With the Boltzmann equation for a metal (on r2SCAN's electron-phonon coupling, with PBEsol's spin-orbit correction), we obtain for PdSbSe in P2_13 an electron λ_mfp (300 K, r2SCAN, any SOC correction applied) of 8.8 nm, a r2SCAN electron-phonon resistivity at 300 K, SOC-corrected where applicable of 47.38 μΩ-cm, an electrical resistivity of a square nanowire 8 nm wide at 300 K (r2SCAN, with any SOC correction) of 96.5 μΩ-cm, a Drude relaxation time at 300 K of 12.39 fs, a ρ_max/ρ_min over directions (r2SCAN, SOC-corrected where applicable) of 1.00 and a ρ_ph(300 K) along the best-conducting direction (r2SCAN, SOC-corrected where applicable) of 47.38 μΩ-cm.
With PBEsol, on the structure from r2SCAN+U, of the electrons alone, at long wavelengths, we obtain for CaLaCrTiO6 in Pc a refractive index n (PBEsol) of 2.698 and a PBEsol birefringence of 0.043.
With HSE06, we obtain for La2SnSe in R-3m a calculated E_gap of 0.00 eV.
With the Boltzmann equation for a metal (r2SCAN, scaled by Ziman's formula, with PBEsol's spin-orbit correction), we obtain for HfTa2N in P4/nmm a phonon-limited electrical resistivity at 77 K from the Ziman formula of 6.59 μΩ-cm.
Calculations on SrV2(PO4)2F2 in P1 with Boltzmann equation in r2SCAN+U yield a relative contribution of phonon coherences to the lattice thermal conductivity at 300 K (BTE, r2SCAN+U) of 11.18 % and a mean relative phonon linewidth at 300 K (BTE, r2SCAN+U) of 2.03 %.
Calculations on Ba2S3 in I4_1md with DD-RSH-CAM with spin-orbit coupling yield a calculated E_gap of 3.28 eV.
Calculations on cristobalite-type BPO4 in I-4 with r2SCAN yield a magnetic moment per atom of 0.00 μ_B/atom.
With HSE06, we obtain for Dy6NpO12 in R-3 (remark: 4f levels left out) a calculated minimum direct energy gap of 3.82 eV and a calculated E_g (with SOC) of 3.46 eV.
Calculations on Th3N4 in R-3m with r2SCAN+rVV10 yield a lattice thermal conductivity along the a axis at 300 K from the Boltzmann transport equation with r2SCAN of 6.92 W m⁻¹ K⁻¹, a b-axis κ_l at T = 300 K obtained by solving the BTE with the r²SCAN functional of 6.92 W m⁻¹ K⁻¹, a c-axis lattice thermal conductivity at 300 K from the Boltzmann transport equation with r2SCAN of 5.27 W m⁻¹ K⁻¹, a phonon mean-free-path at a normalised accumulated thermal conductivity of 0.5 at 300 K (Peierls–Boltzmann equation, r²SCAN) of 30.9 nm, an isotopically pure average lattice thermal conductivity at 300 K (r2SCAN, BTE) of 6.37 W m⁻¹ K⁻¹ and a 4-phonon to total scattering rate ratio for heat-carrying modes (phonon BTE, r2SCAN, 300 K) of 8.3 %.
With r2SCAN, from the optical spectrum, we obtain for Pr3HfSb5 in P6_3/mcm a Drude plasma frequency of 3.24 eV.
Calculations on La2MoN3 in Immm with r2SCAN yield a rigidity modulus of 80 GPa and a Young's modulus of 205 GPa.
Calculations on Ca2Ru5Ga9 in I4/mmm with r2SCAN with the coupling to phonons yield a Sommerfeld coefficient γ (r2SCAN, SOC-corrected where applicable) of 10.71 mJ/(mol K²).
Calculations on Ba3DyRuIrO9 in P6_3mc with r2SCAN (remark: 4f moments left out) yield a magnetic moment per atom of 0.00 μ_B/atom.
With Boltzmann equation in r2SCAN, we obtain for Hg4Se3S in Pmn21 a mean relative phonon linewidth at 300 K (r2SCAN) of 14.3 %.
Calculations on the (013) surface of TcNi2 in Immm (no spin) with r2SCAN yield a surface energy σ of 2.64 J/m^2.
With r2SCAN+U, we obtain for Zn3MnFe8O16 in R3m a rigidity modulus of 72 GPa and a Young's modulus of 192 GPa.